[r2SCAN+rVV10] C20H28CuN10O8 (P-1, No. 2): mean Cu Bader volume = 9.9 Å³, mean C Bader volume = 9.0 Å³, mean O Bader volume = 15.2 Å³, mean N Bader volume = 10.5 Å³, mean H Bader volume = 6.0 Å³
[r2SCAN] BaCa2WN4 (Pmn2_1, No. 31): mean Ba Bader volume = 27.1 Å³, mean Ca Bader volume = 13.7 Å³, mean W Bader volume = 13.1 Å³, mean N Bader volume = 19.9 Å³